First-principles data

We ran DFT-r2SCAN on MgZnO₂, Pmc2₁ phase, with 6.25% of Zn replaced by Ce (1.3 × 10^21 cm^-3) (ordered alloy, neutral dopants in a periodic supercell, undoped r2SCAN lattice parameters, without SOC) (remark: not checked against measurements; dopant states pin the Fermi level, so the carrier count is an estimate) and found that its Ce character at the bottom of the conduction band is 3.5 % and its minority-minus-majority spin splitting of the conduction band minimum (CBM) is 0.017 eV.